Formula	Case	Method	Remark	Mean H-Si ICOHP for added H bonded to 1 Si [eV]	ICOBI bond index of the H–Si bonds, averaged over added H with Si coordination number 1
H-terminated Si(110) (one H per top Si atom) with 2.4 HCl per nm² adsorbed	A = 1.25 nm² per surface cell	r2SCAN+rVV10	a rebuilt layer, which a real surface needn't reach; from a provisional projection	-6.08	0.94